First-principles data

crystal & symmetry & system & functional & remark & result \\
\hline
the gas-phase protolysis Ta(NH2)F4 + NH3 → Ta(NH2)2F3 + HF & - & - & r²SCAN-D4//ωB97X-D3(BJ) & the same calculation in ωB97M-V missed its lab check on transition metals' reaction enthalpies & ΔH of reaction at 298 K 82.2 kJ/mol \\
zinc-blende BAs & - & B-site Sb, spin magnetic moments of 1 and 0 μB in charge states +1 and 0, respectively & DD-r²SCAN & such values missed their lab check & emission bandwidth at 0 K for hole capture by a center of charge 0 0.14 eV \\
polar orthorhombic (Pca21) HfO2 with Mg on 6.25% of the cation sites and compensating vacancies on 3.12% of the O sites & - & (111) film at -2% biaxial strain, one quasi-random Hf30Mg2O62 cell, uniform polarization reversal with the polar and spacer layers swapping roles & r²SCAN+rVV10 & not checked against measurements & activation barrier for ferroelectric switching 59.5 meV per formula unit; energy offset of the reversed-polarization state from the starting state, without dopant migration 49.3 meV per formula unit; switched charge density along c divided by two (P$_s$) 47.9 μC/cm²; out-of-plane component of the spontaneous polarization (P$_s$) 28.6 μC/cm² \\
cyclo[C(CHCH)CH(O)CHCHCH](ads) + O(ads) → cyclo[C(CHC)CH(O)CHCHCH](ads) + OH(ads) on Rh(100) & - & - & rev-vdW-DF2 & not checked against measurements & ΔE$_r$ (each adsorbed species calculated separately) -0.05 eV \\
the gas-phase dissociative electron attachment e⁻ + NbPhCl4 → NbCl4⁻ + Ph & - & - & ωB97M-V//ωB97X-D3(BJ) & not checked against measurements & thermochemical threshold at 0 K -0.70 eV \\
the aqueous cleavage of the Si-O bond of Si(CH3)(OH)2-OSiH3 (a cluster model of a low-k organosilicate) by acetic acid & - & 3 further explicit waters, etchant at 1 mol/L, associative path & r²SCAN-D4/SMD//B3LYP-D4 & this method missed its lab check & Δ‡G at 25 °C (greatest increase from the reactants or any preceding local minimum) 82.3 kJ/mol; log₁₀(k$_{TST}$/s⁻¹) per bond (25 °C, [etchant] = 1 M) -1.6 \\
hydroxylated monoclinic ZrO2(-111), with 4.5 bridging OH per nm² & - & C atom (bonded to 3 H and C) of intact adsorbed MeCHO, coverage 0.75 per nm² & PBEsol ΔSCF on r²SCAN+rVV10 geometries & not checked against measurements; a bond of the surface opens & core-level C 1s binding-energy shift (relative to C bonded to 3 H and C in gaseous MeCHO) -1.58 eV \\
gaseous ZrHCl3 & - & name: trichlorohydridozirconium & binary-encounter-Bethe (BEB) theory on G0W0 levels//ωB97X-D3(BJ) & not checked against measurements & Maxwellian-averaged ionization rate coefficient at an electron temperature of 2 eV 2.4e-16 m³/s; Maxwellian-averaged ionization rate coefficient at an electron temperature of 3 eV 2.5e-15 m³/s; Maxwellian-averaged ionization rate coefficient at an electron temperature of 5 eV 1.9e-14 m³/s; Maxwellian-averaged ionization rate coefficient at an electron temperature of 10 eV 1e-13 m³/s \\
hcp-Ru (21$\bar{3}$1) twin boundary (solute: Sn) & - & occupying Ru lattice sites, 3.21 solutes per nm² & PBEsol + Landauer transport & the same calculation in r2SCAN missed its lab check on pure metals' clean boundaries; may not be converged & solute contribution to the specific grain boundary resistance 0.121 fΩ m²; RA product 0.888 fΩ m²; mean probability of electron backscattering at the interface 57.2 %; area-normalised Landauer conductance, G/A 0.6441 ×10¹⁵ S/m² \\
product complex of the gas-phase protolysis Sc(Me-amd)3 + H2O2 → Sc(Me-amd)2(OOH) + HMe-amd & - & singlet; HMe-amd: N,N'-dimethylacetamidine, Me-amd: N,N'-dimethylacetamidinate & PBE0-D3(BJ)//ωB97X-D3(BJ) & not checked against measurements & H(298 K) − ΣH(free reactants, 298 K) -112.7 kJ/mol \\
a-In–Ga–Zn–O with cation ratio In:Ga:Zn = 1:4:1 & - & O atom (neighbours Ga at 1.85 Å (which has 4 O), Ga at 1.88 Å (4 O), Ga at 1.89 Å (5 O); 3.83 Å from the defect) at an O vacancy (charge +2; the missing O was bonded to 1 In and 2 Ga; nearest metals Ga at 2.1 Å, In at 2.1 Å, Ga at 2.6 Å, Ga at 3.0 Å and In at 3.5 Å), spectral broadening 1 eV, measured ZnO peak used as the energy calibration standard & r²SCAN with a full core hole & not checked against measurements; a learned potential made the glass & oxygen K-edge photoabsorption cross section at peak 1 of 3 1.24 Mb; O K-edge absorption cross section at the 2nd of 3 peaks 0.97 Mb; maximum cross-section of the 3rd of 3 peaks in the O K-edge absorption spectrum 0.56 Mb \\
wet chemical oxidation of the Si-Si bond of Si(OH)$_3$-Si(SiH$_3$)$_3$ (Si cluster model) with aqueous H$_2$O$_2$ & - & 3 extra explicit H2O, [etchant] = 1 M, multistep oxidation pathway & PBE0-D3(BJ)/SMD//B3LYP-D4 & this method missed its lab check & Gibbs free energy of association of the separated reactants into the reactant complex at 25 °C 11.9 kJ/mol; G(adduct intermediate) − G(separated reactants) at 25 °C 78.1 kJ/mol; Gibbs free energy of TS2 (Si–O bond formation, Si–Si and O–O bond cleavage, 2 H transfers) relative to the separated reactants at 25 °C 80.4 kJ/mol; ΔG(separated reactants → product complex) at 25 °C -482.3 kJ/mol \\
w-ZnO:Cd with Cd at 8.33% of cation sites & - & (0001) film with ε$_{xx}$ = ε$_{yy}$ = +2% in the film plane, one Zn$_{44}$Cd$_4$O$_{48}$ SQS supercell, all dipoles reversed together via the layered hexagonal structure & GGA-PBEsol & not checked against measurements & activation barrier for ferroelectric switching 152.2 meV per formula unit; energy offset of the reversed-polarization state from the starting state, without dopant migration 0.0 meV per formula unit; switched charge density along c divided by two (P$_s$) 75.2 μC/cm² \\
gas-phase reaction AuMe3(PH3) → AuMe3 + PH3 & - & - & ωB97M-V//PBE0-D3(BJ) & this method missed its lab check & G(products) − G(reactants) at 700 K and 1 bar 6 kJ/mol \\
vacant oxygen site near the boundary between the Al$_2$O$_3$ overlayer and indium-terminated InAs(001) & - & 3.2 Å into the amorphous Al2O3 from interface 2, the lower cation-terminated (001) face of InAs against Al2O3, at a site bonded to 3 Al, Fermi level at the VBM of InAs, against O2 molecules & HISS & one site in one model; includes a wider rearrangement of the stack; a nearby site is lower; a lower state of another sort isn't counted; a lower structure may be missing; not checked against measurements & ΔE$_f$, charge state +2 1.79 eV \\
the reaction TaCl5* → TaCl4* + Cl* on Al-terminated Al3Ta(110) precovered with 17.9 Ta per nm² & - & 1.4 nm² cell & harmonic transition-state theory on RPBE//rev-vdW-DF2 & may be too fast, as any rise to the separated fragments isn't counted; further bonds break past the saddle & log10 of the reactive uptake coefficient per gas-surface collision at T = 300 °C 0.0 \\
an N vacancy with added 2 F near the interface of Al2O3 on Al0.25Ga0.75N(0001) & - & 1.5 Å into the Al0.25Ga0.75N from interface 1, the Ga face, (0001), of Al0.25Ga0.75N against Al2O3 & HSE & one site in one model; one charge is only metastable; includes a wider rearrangement of the stack; the defect moves or rebonds away from this site; this method missed its lab check & Fermi level position above the Al$_{0.25}$Ga$_{0.75}$N VBM where the stable charge state changes between +2 and +1 -0.29 eV \\
hydroxylated monoclinic HfO2(001), with 7.6 bridging OH per nm² & - & N atom (in C12H29N3Ta; bonded to C and Ta) of the adsorbed product of the step O-H* + Ta(NtBu)(NEt2)3 → O-Ta(NtBu)(NEt2)2* + HNEt2, coverage 0.95 per nm² & PBEsol ΔSCF on r²SCAN+rVV10 geometries & not checked against measurements; the product may have lower forms & core-level N 1s binding-energy shift (relative to N bonded to C and Ta in gaseous Ta(NtBu)(NEt2)3) -0.18 eV \\
a-In–Ga–Zn–O with cation ratio In:Ga:Zn = 2:1:2 & - & Ga atom (bonded to 4 O; 2.69 Å from the defect) at an O vacancy holding one H (charge -1; as H on metal; the missing O was bonded to 1 In, 1 Ga and 1 Zn; nearest metals Ga at 1.5 Å, Zn at 1.9 Å, In at 2.0 Å, Zn at 3.4 Å and Zn at 3.7 Å) & LAK on r²SCAN geometries & such values missed their lab check; a learned potential made the glass; it may ionize in a larger cell; metals trap two of the electrons, and in HSE06 such forms are almost never as stable as charge +1 & nuclear quadrupole coupling constant C_Q of ⁷¹Ga 11.1 MHz \\
HfZrO4 & Pc & La on Zr's site next to Y on Zr's site, polar orthorhombic phase, Hf and Zr in alternate (001) planes, charge -1, spin 1/2, about C1 symmetry, nucleus: La with 8 O at 2.29 to 2.94 Å, part of the defect, 2.29 Å from the atom with the most spin & HSE & this charge is never the stable one; the isotropic part lacks core polarization & isotropic HFCC for lanthanum-139 132 MHz; anisotropic ¹³⁹La hyperfine coupling constant b (A∥ = a + 2b) 53.2 MHz \\
AlN & - & Zn–Zr defect pair ($\mathrm{Zn_{Al}}$–$\mathrm{Zr_{Al}}$), charge -1, spin 1/2, about Cs symmetry, nucleus: Al with 4 N at 1.84 to 1.90 Å, 3.26 Å from the atom with the most spin, mean of 2 alike & HSE & the sign means little, as η is near 1 & aluminum-27 nuclear quadrupole coupling eQV_zz/h 2.86 MHz; asymmetry parameter η 0.94 \\
•Ge≡Si3 dangling-bond center close to the SiO$_2$/relaxed Si$_{0.75}$Ge$_{0.25}$(001) interface & - & 0.5 Å into the Si0.75Ge0.25 from interface 2, total charge 0, reaction: Ge• + HF → Ge-F + H & LC-ωPBE & one path at one site in one model; not checked against measurements & ΔE(∞), reactants and products each at infinite separation 1.05 eV \\
an As vacancy near the interface of pseudomorphic Al0.25Ga0.75As on GaAs(001) & - & 5.0 Å into the Al0.25Ga0.75As from interface 1, at a site bonded to 1 Al + 3 Ga & r²SCAN & one site in one model; includes a wider rearrangement of the stack; the same calculation in HSE06 missed its lab check & Fermi level position above the GaAs VBM where the stable charge state changes between +1 and -1 0.44 eV \\
amorphous In-Zn oxide (In:Zn = 5:1) & - & Zn atom (bonded to 4 O at 1.84 to 2.05 Å), defect-free, quenched sample 4 & HSE06 on r²SCAN geometries & such values missed their lab check; a learned potential made the glass & zinc-67 quadrupolar coupling C_Q -27.2 MHz \\
ferroelectric o-phase (Pca21) Hf$_{0.5}$Zr$_{0.5}$O$_2$ (001) layer between two grounded Ti-terminated TiN (111) contacts & - & 8 cation planes thick, ordered alloy, rock-salt TiN strained to fit the film, abrupt single-domain model, polarization counted from cubic fluorite, with W in place of all the outermost cations and 1 O added for each outermost cation at its top interface, at the bottom electrode & TASK on r²SCAN+rVV10 geometries & the same calculation in r2SCAN+rVV10 missed its lab check; sensitive to spin; includes any change in the interface's bonding & switching-induced shift of the electron injection barrier (P away from minus toward the electrode) 0.80 eV \\
gaseous ScH(OiPr)2 & - & name: hydridodiisopropoxoscandium & binary-encounter-Bethe (BEB) theory on Hartree-Fock orbitals with an ωB97M-V threshold & not checked against measurements & maximum total electron-impact ionization cross section 22.3 Å²; peak position of the electron-impact ionization cross section 79 eV \\
a-In–Ga–Zn–O with cation ratio In:Ga:Zn = 1:1:2 & - & 18 Ga atoms, no defects, quench #8 & r²SCAN & not checked against measurements; a learned potential made the glass & mean Ga 1s core-level binding-energy shift in the initial-state approximation for the 16 sites bonded to 4 O, with respect to the mean of all Ga sites -0.02 eV \\
O vacancy in the near-interface region of amorphous Al$_2$O$_3$ on a single WSe$_2$ layer & - & in a-Al$_2$O$_3$, 5.8 Å from interface 1, site bonded to 4 Al, E$_F$ at the monolayer WSe$_2$ VBM, referenced to molecular O$_2$ & HSE06+D3(BJ) & one site in one model; an unsure charge correction; a lower structure may be missing; not checked against measurements & ΔE$_f$, charge state +2 2.64 eV \\
amorphous Si$_3$N$_4$ bearing fluorine and NH in a rearranged geometry & - & one impact of a neutral 35 eV Ar atom, impinging along the normal, aimed 0.1 Å from the highest Si, with the line 0.69 Å from an F atom 0.6 Å over the top and 0.10 Å from an Si atom 0.8 Å under the top, surface at 0 K & RPBE on r²SCAN geometries & not checked against measurements; a longer run might end differently; one trajectory, not a mean; a learned potential made the glass & energy of the relaxed post-impact slab and all outgoing species at rest, relative to the initial slab plus the isolated projectile 2.58 eV \\
adsorbed oxygen atom on an iridium (211) surface already bearing 1.6 acetylacetonate groups per square nanometer & - & 1.82 nm² cell, acac: acetylacetonate & rev-vdW-DF2 & the layer has a lower arrangement that the search missed; the search may have missed a lower arrangement of the layer & adsorbate net charge from Bader charge analysis -0.76 e; adsorbate-induced work function change 0.07 eV; highest adsorbate normal-mode frequency (harmonic approximation) 562 1/cm \\
a-In–Ga–Zn–O with cation ratio In:Ga:Zn = 3:2:1 & - & Zn atom (bonded to 5 O; 3.83 Å from the defect) at an O vacancy holding two H (charge 0; as two H on metals; the missing O was bonded to 2 In, 1 Ga and 1 Zn; nearest metals Zn at 1.7 Å, Ga at 2.0 Å, In at 2.8 Å, In at 2.8 Å and In at 3.2 Å) & LAK on r²SCAN geometries & such values missed their lab check; a learned potential made the glass; includes a lasting rearrangement of the glass & zinc-67 quadrupolar coupling C_Q -23.2 MHz \\
near-interface Si dangling bond (back bonds: 2 Si, 1 O) in Al$_2$O$_3$ on Si(001) & - & 0.6 Å into the Si from interface 2, the lower (001) face of Si against Al2O3, total charge 0, reaction: Si• + NH3 → Si-NH2 + H & LC-ωPBE + transition-state theory with a kT/h prefactor & one path at one site in one model; the bonds that change differ from those named; the released atom ends up bonded, not free; not checked against measurements & zero-point-corrected log10 of the reverse reaction rate in s⁻¹ at 125 °C -1.7; zero-point-corrected log10 of the reverse reaction rate in s⁻¹ at 400 °C 4.5 \\